{"compound": "GeVCSn", "space_group": "Pmm2", "method": "DFT-PBE", "density of states within about 0.2 eV of the Fermi level [states/eV per atom]": 0.661, "mean Fermi velocity [10⁵ m/s]": 3.536}